Simulation summary

Crystal & Case & Functional & Remark & ΔE‡ from the separately adsorbed reactants [eV] \\
\hline
the reaction RhH(CO)4* + O* → RhH(CO)3* + CO2* on Rh(111) precovered with 10.2 O per nm² & 1.57 nm² cell & optB88-vdW//rev-vdW-DF2 & the same calculation in rev-vdW-DF2 missed its lab check on clean surfaces' barriers; it may split as it lands; the barrier may be too high, as the path starts above the reactants' lowest state & 1.53 \\
the reaction Ir(MeCp)(cod)* + O* → Ir(cyclo[C(CH2)CHCHCHCH])(cod)* + OH* on Ir(100) & cod: 1,5-cyclooctadiene & RPBE//rev-vdW-DF2 & - & 0.45 \\